Simulation summary

HSE06 ΔSCF on r2SCAN+rVV10 geometries run on fluorinated monoclinic HfO2(001) surface with 7.6 bridging F atoms per nm², F atom (bonded to Cl, and to Hf of the surface) of intact adsorbed ClF3, 0.95 nm⁻² coverage (remark: its lab check passed, but had no case like this; one of several forms of this termination; the surface is metastable, as it has a lower form; at best metastable, as a reacted form is lower; less sure, as electrons probably drifted into a level that the hole pulls down) finished: E_B(F 1s) (adsorbate-free surface E_vac = 0, calibrated to one experimental line) = 691.57 eV